Simulation summary

Compound & Space group & System & Method & Result & measured \\
\hline
MgGeN2 & R-3m & - & RPA@r2SCAN & ΔH_f -0.47 eV/atom & - \\
CuMoNb2 & P4/mmm, No. 123 & - & r2SCAN & DOS near E_F (about ±0.2 eV) 0.800 states/eV per atom; average v_F 3.513 10⁵ m/s; Hill-averaged shear modulus G_H 66.17 GPa; Hill-averaged Young's modulus 178.3 GPa; second-order elastic constant C11 308.7 GPa; second-order elastic constant C12 160.0 GPa & - \\
Cu2Ga2La & P4/nmm, No. 129 & - & PET-OMat-S (machine-learned potential) & second-order elastic constant C44 18.72 GPa; Poisson's ratio (Voigt–Reuss–Hill average) 0.375; polycrystalline P-wave velocity 3.946 km/s; transverse wave speed c_T in a polycrystalline solid 1.766 km/s; Debye temperature Θ_D from the average sound velocity 223.8 K & - \\
Hf2Se8TiZr & P2, No. 3 & (100) biaxial strain, ε = +1.6% & r2SCAN+D3(BJ) & distance from titanium to the furthest atom in its first coordination sphere 2.602 Å; strain perpendicular to the (100) plane -0.761 % & - \\
B2 AlRu & - & under biaxial strain of +1.6% in the (110) plane, other dimensions fixed & TASK & DOS near E_F (about ±0.2 eV) 0.739 states/eV per atom; average v_F 6.012 10⁵ m/s & - \\
AlCo2Ni & Fm-3m, No. 225 & - & BEEF-vdW & DOS near E_F (about ±0.2 eV) 0.808 states/eV per atom; average v_F 2.598 10⁵ m/s; spin polarisation near the Fermi level -40.81 %; maximum atom-resolved spin moment 1.126 μB & - \\
dimorphite (As4S3) & - & (001) biaxial strain, ε = -1% & SCAN & electron band mass 1.08 mₑ & - \\
N & C222_1, No. 20 & at 1.5 GPa & M06-SX & optical absorption threshold at 10 per micron 10.73 eV; reflectivity R(λ = 589 nm) 2.969 %; refractive index n (λ = 589 nm) 1.416; k at 589 nm 0.000; refractive index n (λ = 193 nm) 1.490; k at 193 nm 0.000 & N2 (solid) at ambient pressure: refractive index = 1.22 (4 K) \\
CTa & Cmcm, No. 63 & with the lattice vectors of TaB & TM & DOS near E_F (about ±0.2 eV) 0.486 states/eV per atom; average v_F 6.386 10⁵ m/s & - \\
AgC2Rb & P4_2/mmc, No. 131 & - & HSE06 & calculated minimum direct energy gap 3.800 eV; Hill-averaged shear modulus G_H 11.41 GPa; Hill-averaged Young's modulus 29.67 GPa; second-order elastic constant C11 138.8 GPa; second-order elastic constant C12 4.62 GPa; second-order elastic constant C13 5.91 GPa & - \\
CdPb3Se4 & Amm2, No. 38 & - & LDA & volume per atom 25.6 Å3/atom & - \\
EuCa6 & R-3 & - & PBEsol & volume per atom 39.9 Å3/atom & - \\
LuIn2 & P6/mmm & - & HSE06 & ΔH_f -0.40 eV/atom & - \\
SrCa3Rh2Ag2N2 & Fmmm & - & r2SCAN & DOS near E_F (about ±0.2 eV) 0.376 states/eV per atom; Hill-averaged shear modulus G_H 40.09 GPa; Hill-averaged Young's modulus 102.6 GPa; Poisson's ratio (Voigt–Reuss–Hill average) 0.280; polycrystalline P-wave velocity 4.889 km/s; transverse wave speed c_T in a polycrystalline solid 2.704 km/s & - \\
Al5Ni2Pt2Ru & P4mm, No. 99 & - & PET-OMat-S (machine-learned potential) & ΔH_f -0.79 eV/atom & - \\
Pt8Al & I4/mmm & -3% uniaxial strain along [001], other dimensions held & GFN1-xTB (tight binding) & total energy per atom referenced to zero strain 10.29 meV per atom; σ_uniaxial (tensile > 0) -7.133 GPa & - \\
GaMgPd & P2_1/c, No. 14 & - & PBEsol & DOS near E_F (about ±0.4 eV) 0.286 states/eV per atom & - \\
AuF6Ni & P3, No. 143 & - & r2SCAN+rVV10 & calculated E_gap 0.00 eV & - \\
TiAg6Al6 & Immm & - & PBEsol & calculated E_gap 0.00 eV & - \\
AgAuCl4 & C2/m, No. 12 & uniaxially strained by +1.5% along [001] & GW (G0W0 from PBE) & calculated minimum direct energy gap 2.852 eV & - \\
CoLiN & Pmn2_1, No. 31 & (010) biaxial strain, ε = +1.5% & PBEsol & DOS near E_F (about ±0.2 eV) 0.517 states/eV per atom; total energy per atom referenced to zero strain 2.662 meV per atom; mean in-plane normal stress in the tension-positive convention 3.044 GPa & - \\
NbO5Ta & Immm, No. 71 & - & HSE06 & calculated minimum direct energy gap 3.437 eV & - \\
Cs2F5HfKO & I4mm, No. 107 & - & DD-r2SCANH & calculated E_gap 8.77 eV & - \\
Ga2MgO6Sn & R3, No. 146 & - & PBEsol & harmonic average of the effective mass of holes over crystal directions 1.634 mₑ; median photon energy hν for optical transitions 8.986 eV & - \\